[RPBE] Hf2ZrVSe8 (P-3m1) (remark: doubtful: it includes the strain energy of another functional's geometry): formation energy = -1.15 eV/atom
[PBE+U] Bi3VNbO9 (P21): formation energy = -2.22 eV/atom
[PBE] ordered InTe0.5S0.5 (Cm, No. 8): formation energy = -0.37 eV/atom
[SevenNet-0 (machine-learned potential)] NaBiO3 (R3c, No. 161), started as Cc: formation energy = -1.14 eV/atom